DFT results

| formula | space group | system | theory | remark | result |
|---|---|---|---|---|---|
| Ba2FeLaO6 | Fm-3m, #225 | Zr substitutional on La, 1-in-4 replacement | DFT (PBEsol) | doubtful: the cell isn't fully relaxed | M_tot per cell 11.29 Bohr magnetons; max. atomic spin moment ms 2.342 Bohr magnetons |
| La8Ru3Pt2 | P-1 | neutral Pt-on-La antisite (next to 2 Pt and 2 Ru), 26-atom cell, from the pure elements | HSE06 hybrid DFT | doubtful: it includes the strain energy of another functional's geometry | formation energy 0.71 eV |